Simulation summary

Q: What does DFT-r2SCAN give for N4 Ti1 W3 (Pm) (remark: doubtful)?
A: The total EPC strength λ is 0.252 and the electron MFP at 300 K is 5.487 nm.

Task: estimate the DFT-HSE06 result for Co1 Cr1 Nb1 (Imma) (at 12 GPa).
Answer: volume per atom 12.3 Å³ per atom

Task: estimate the DFT-HSE06 result for RuCu3 (I4/mmm).
Answer: volume per atom 12.3 Å³ per atom

Q: What does r2SCAN+D4 give for Cu1 F6 Li1 Sr1 (P312) (+1.5% uniaxial strain along [1-100])?
A: The net spin moment is 0.22 Bohr magnetons per atom.

Q: What does DFT-HSE06 give for ordered In0.5Ga0.5As (R3m)?
A: The computed energy gap is 0.45 eV.
As measured, In0.5Ga0.5As (alloy, F-43m) has a band gap of 0.72 eV (polycrystal, 300 K, direct, n = 5e16 to 2.5e18 cm-3, photoconductivity).

Task: estimate the HSEsol result for H1 Mg1 P1 Ra1 (P3m1) (+0.5% biaxial strain in the (0001) plane).
Answer: lowest zone-centre optic mode frequency (negative when imaginary) 126.2 1/cm

Task: estimate the rVV10 result for ordered InSi0.5Ge0.5S3 (Cm).
Answer: mean bond length at the Si site for 4-fold coordination 2.193 angstrom

Q: What does DFT-PBEsol give for Br4 In1 K2 Tl1 (P2/m)?
A: The m_e* is 0.41 m_0.

Task: estimate the optB88-vdW result for Cu1 Hf1 Zr2 (P4/mmm) (+1.6% biaxial strain in the (001) plane).
Answer: electronic DOS in a window of about ±0.2 eV centered on the Fermi energy 0.923 states/eV per atom, avg. Fermi velocity v_F 2.960 10⁵ m/s, total energy per atom referenced to zero strain 4.425 meV atom⁻¹ and average in-plane stress (σ_xx + σ_yy)/2 (tensile > 0) 1.828 GPa

Q: What does DFT-r2SCAN give for α-MoCl3 (C2/m)?
A: The net spin moment is 0.00 Bohr magnetons per atom.

Task: estimate the DFT-PBEsol result for Al1 Ca1 Ga1 Ir1 (R3m).
Answer: lowest zone-centre optic mode frequency (negative when imaginary) 122.2 1/cm, phonon-limited in-plane resistivity ρ_ab at 300 K 14.70 μΩ cm, phonon contribution to the c-axis resistivity at 300 K 213.8 μΩ cm, total EPC strength λ 0.372 and electron MFP at 300 K 9.346 nm

Q: What does SevenNet-l3i5 (machine-learned potential) give for Mo1 Ta4 (R-3m) (+2.25% uniaxial strain along [11-20], other dimensions held)?
A: The lowest zone-centre optic mode frequency (negative when imaginary) is 86.88 1/cm.